According to r2SCAN on HSE06 geometries, the vacancy–vacancy complex (Va_Hf–Va_O) in ferroelectric orthorhombic hafnium oxide (charge -3, spin 1/2, on the O site with 3 Hf at a mean 2.10 Å, about C1 symmetry, nucleus: Hf with 6 O at 2.02 to 2.24 Å, with the most spin) (remark: hardly checked against measurements for such a metal; the electron may be partly the host's own; the orbital term is left out, and may be large; the isotropic part lacks core polarization) has an isotropic hyperfine coupling constant of ¹⁷⁷Hf of 238 MHz and a dipolar ¹⁷⁷Hf hyperfine coupling constant T (A∥ = a_iso + 2T) of 9.69 MHz.